First-principles data

* Ge3 Si2 Sn1 (P3m1), neutral tin-on-silicon antisite defect (site 1 of 2), 24-atom cell, from the pure elements: r2SCAN meta-GGA E$_{form}$ 0.09 eV